{"formula": "CdI2", "sg": "R-3m", "case": "sheet, 1 layer", "xc": "rVV10", "cleaving energy [J/m²]": 0.3}
{"formula": "YSI", "sg": "Pmmn", "case": "ultrathin sheet, 2 ML", "xc": "r²SCAN+D3(BJ)", "cleaving energy [J/m²]": 0.2}
{"formula": "Sn₃GeSSe₇", "sg": "Cm", "case": "ultrathin sheet, 2 ML", "xc": "PET-MAD-S 1.6+D3(BJ) (machine-learned potential)", "cleaving energy [J/m²]": 0.3}
{"formula": "WMoS₂Se₂", "sg": "C2/m", "case": "ultrathin sheet, 2 ML", "xc": "rVV10", "cleaving energy [J/m²]": 0.5}
{"formula": "YHBrI", "sg": "P-3m1", "case": "sheet, 3 layers", "xc": "rVV10", "cleaving energy [J/m²]": 0.3}
{"formula": "TaPdTe₅", "sg": "Cmcm", "case": "ultrathin sheet, 1-layer", "xc": "r²SCAN+D3(BJ)", "cleaving energy [J/m²]": 0.4}
{"formula": "PdTa₂Te₆", "sg": "C2/m", "case": "ultrathin sheet, 2 ML", "xc": "rVV10", "cleaving energy [J/m²]": 0.5}
{"formula": "AgP2BiSe6", "sg": "R-3", "case": "sheet, 1 layer", "xc": "r²SCAN+D3(BJ)", "cleaving energy [J/m²]": 0.3}
{"formula": "Bi2Sb2STe5", "sg": "P2/m", "case": "sheet, 1 layer", "xc": "rVV10", "cleaving energy [J/m²]": 0.4}
{"formula": "W₂Mo₃S₂Se₈", "sg": "Cm", "case": "ultrathin sheet, 1-layer", "xc": "r²SCAN+D3(BJ)-ATM", "cleaving energy [J/m²]": 0.3}
{"formula": "SnPtSe₄", "sg": "C2/m", "case": "ultrathin sheet, 2 ML", "xc": "optB88-vdW", "cleaving energy [J/m²]": 0.4}
{"formula": "ZrSe₂Br₂", "sg": "P-1", "case": "ultrathin sheet, 2 ML", "xc": "rVV10", "cleaving energy [J/m²]": 0.3}
{"formula": "PtSSe", "sg": "P-3m1", "case": "ultrathin sheet, 3 ML", "xc": "optB88-vdW", "cleaving energy [J/m²]": 0.5}
{"formula": "ZrSn₃S₇Se", "sg": "Pm", "case": "ultrathin sheet, 2 ML", "xc": "rVV10", "cleaving energy [J/m²]": 0.4}
{"formula": "AsSeCl", "sg": "C2/m", "case": "sheet, 2 layers", "xc": "PET-OMat-S+D3(BJ) (machine-learned potential)", "cleaving energy [J/m²]": 0.3}
{"formula": "silicon phosphide", "sg": "R3m", "case": "ultrathin sheet, 2 ML", "xc": "rVV10", "cleaving energy [J/m²]": 0.4}
{"formula": "HfTa₂Te₆", "sg": "C2/m", "case": "ultrathin sheet, 2 ML", "xc": "r²SCAN+D3(BJ)", "cleaving energy [J/m²]": 0.4}
{"formula": "SnSb₃Te₆", "sg": "Cm", "case": "ultrathin sheet, 2 ML", "xc": "rVV10", "cleaving energy [J/m²]": 0.5}
{"formula": "TiP2O6F2", "sg": "P-3m1", "case": "sheet, 1 layer", "xc": "SevenNet-l3i5+D3(BJ) (machine-learned potential)", "cleaving energy [J/m²]": 0.3}
{"formula": "MoVPt₂Se₈", "sg": "P2", "case": "ultrathin sheet, 1-layer", "xc": "r²SCAN+rVV10", "remark": "doubtful", "cleaving energy [J/m²]": 0.4}
{"formula": "PbSnTe2", "sg": "Amm2", "case": "sheet, 3 layers", "xc": "rev-vdW-DF2", "cleaving energy [J/m²]": 0.5}
{"formula": "ZrSSe", "sg": "Pmn21", "case": "sheet, 5 layers", "xc": "HSE06+D3", "remark": "doubtful: the cell may not be fully relaxed", "cleaving energy [J/m²]": 0.3}
{"formula": "ZnB2C8N8", "sg": "P-3m1", "case": "sheet, 2 layers", "xc": "rev-vdW-DF2", "cleaving energy [J/m²]": 0.4}
{"formula": "niobium disulphide", "sg": "P-6m2", "case": "ultrathin sheet, 3 ML", "xc": "vdW-DF-C09", "cleaving energy [J/m²]": 0.6}